Calculated properties

According to DFT-r2SCAN, O_i in a stack of amorphous SiO2 between W(110) electrodes at 1.8 excess O per square nanometre (depth in electrode 3.6 Å (from interface 1), sheet density 8.8×10¹³ cm⁻²) (remark: one site in one model) has a d(O–W), shortest bond of the O atom of 1.96 angstrom and a net atomic charge of O from Bader analysis of -1.31 e.
According to HSE06 ΔSCF on r2SCAN geometries, an In atom (neighbours O at 2.08, 2.12, 2.19, 2.28, 2.37 and 2.37 Å; nearest metal Zn at 3.13 Å; 2.61 Å from the defect) at interstitial H (charge +1; as a hydroxyl; nearest metals In at 2.6 Å, In at 2.6 Å, Zn at 2.8 Å, In at 2.8 Å and Zn at 3.0 Å) in low-density non-crystalline InGaZnO4 (mass density 4.75 g/cm³) (remark: not checked against measurements; a learned potential made the glass; without the cell's charged background, about 0.2 eV higher per unit of positive charge) has a core-electron binding energy shift ΔCEBE of In 3d from the In mean in the defect-free film of 0.50 eV.
At the B2GP-PLYP-D3(BJ)//ωB97X-D3(BJ) level, the gas-phase ion-pair formation e⁻ + Mo(NtBu)Me → MoMe⁻ + NtBu⁺ (rearranged) + e⁻ (remark: not checked against measurements; spin-contaminated) shows a thermodynamic threshold (T = 0 K) of 10.01 eV.
According to DFT (LDA), perovskite (BaTiO3)_8 containing 6 substitutional Hf at Ti positions (one quasi-random cell, stress-free, space group Pmc21, pseudocubic axes a ≤ b ≤ c) (remark: not checked against measurements; its symmetry isn't settled; includes local shifts around the defects) has an avg. Ti polar shift ∥ a of 0.000 angstrom, a mean Ti polar displacement along the b axis of 0.000 angstrom and an average polar displacement of Ti along c of 0.154 angstrom.
At the DFT-HSE06 level, V_O + N near the interface of a-HfO2 on a-InGaZn4O7 (0.9 Å deep in a-InGaZn4O7, measured from interface 2) (remark: one site in one model; one charge is only metastable; the glass itself may hold the carrier; includes a wider rearrangement of the stack; this method missed its lab check) shows a Fermi level above the amorphous InGaZn4O7 VBM at which charge states +4 and +3 have equal formation energy of 2.48 eV.
According to r2SCAN+rVV10, the reaction N-H* + RuCp2 → N-Ru(C5H5)* + CpH (RuCp2 = bis(cyclopentadienyl)ruthenium) on amorphous Si3N4 with 4.3 NH2 and 4.3 NH per nm² (1.16 nm² cell) (remark: one patch of a glass that a learned potential made; the slab has a lower form) has a H–C separation at the saddle point for the bond that forms of 1.27 angstrom, a Ru–N separation at the saddle point for the bond that forms of 2.16 angstrom, a N–H separation at the saddle point for the bond that breaks of 1.48 angstrom, a smallest of the 5 scissile ruthenium–carbon bond distances at the transition state of 2.12 angstrom, a longest ruthenium–carbon distance in the transition state among the 5 such bonds broken in the reaction of 3.13 angstrom and a TS imaginary frequency (lower bound) of 929 cm^-1.
At the transition-state theory on ωB97M-V//r2SCAN+rVV10 level, the reaction O-H* + HfCl4 → O-HfCl3* + HCl at a full inhibitor layer of butylphosphonic acid (bound by BuPO3H2 + OH* → PC4H10O3* + H2O; 5.4 per nm²) on amorphous Al2O3 with 7.2 OH per nm² (1.11 nm² cell, gas at 10 Pa) (remark: not checked against measurements; from a constrained structure, not a true saddle; one patch of a glass that a learned potential made; the reference layer relaxed to a lower form; the slab has a lower form; with estimated vibrations) shows a log10 of the rate constant from the adsorbed state in s⁻¹ at 250 °C of -48.5.
At the transition-state theory on r2SCAN+rVV10 level, the reaction WF6 → WF6* (between the inhibitors) at a full inhibitor layer of butanethiol (bound by BuSH → C4H9S* + ½ H2; 5.6 per nm²), less one molecule per cell, on clean (100) surface of TiN (supercell area 1.78 nm², p_gas = 10 Pa) (remark: not checked against measurements; from a constrained structure, not a true saddle; the inhibitors move aside, over an unknown barrier; the reference layer relaxed to a lower form; the top may be a constrained point on the way into the layer; with estimated vibrations) shows an Arrhenius activation energy at 400 °C, relative to the adsorbed state of 0.19 eV, a log10 A (s⁻¹), reaction from the adsorbed state, 400 °C of 12.2, a log10 of the rate constant from the adsorbed state in s⁻¹ at 400 °C of 10.8, a log10(k_−1/s⁻¹) for the reverse step at 400 °C of 2.4 and a log10 of forward reaction events per site per second at 400 °C, disregarding the reverse reaction of 2.8.